DFT results

With PBEsol, we obtain for the band of the Hf-Cl stretch of Cl bonded to Hf (one mode per cell) at the reacting site before the step HfCl3* → HfCl2* + Cl* (earlier: HfCl4 dissociates at its bond to Cl) on bare (-111) surface of monoclinic HfO2 (simulation cell of 1.3 nm²) (remark: not checked against measurements; rough, from few k-points) an infrared intensity (per cell, summed over both in-plane directions) of 83 km/mol.